DFT results

1. a Ge dangling bond (backed by two Si and one Ge) near the interface of SiO2 on relaxed Si0.25Ge0.75(001), 1.4 Å into the Si0.25Ge0.75 from interface 1, total charge 0, reaction: Ge• + NH3 → Ge-NH2 + H: r2SCAN+rVV10 (remark: one path at one site in one model; the released atom ends up bonded, not free; an end point may not be fully relaxed; the path dips below its start; not checked against measurements) energy of the initial state relative to the neutral dangling bond alone and NH3 in the gas -0.11 eV
2. threefold-coordinated As with a dangling bond (bonded to one Al, one Ga and one In) near the interface of Al<sub>2</sub>O<sub>3</sub> on As-terminated (001) In<sub>0.5</sub>Ga<sub>0.5</sub>As, 1.1 Å into the In0.5Ga0.5As from interface 1, the upper As-terminated (001) face of In0.5Ga0.5As against Al2O3, total charge 0, reaction: among the atoms of As• + NH3, a step that breaks As-As and N-H and forms As-H and As-N: DFT-HSE06 (remark: one path at one site in one model; an end point may not be fully relaxed; not checked against measurements) energy of the initial state relative to the neutral dangling bond alone and NH3 in the gas -0.25 eV, energy of the final state relative to the neutral dangling bond alone and NH3 in the gas 0.49 eV